Simulation summary

| Crystal | System | Functional | Remark | Energy change on segregation from the most stable site in bulk NiAl (negative for binding) [eV] |
|---|---|---|---|---|
| interstitial C at the asymmetric 52.2° grain boundary (3 -4 0)/(2 -11 10) (Σ75) in CsCl-type NiAl | site ranked 77 of 108 from the most stable by a learned potential, 0.81 solute atoms per nm² | GGA-PBEsol | not checked against measurements; may depend on the cell's size | -0.36 |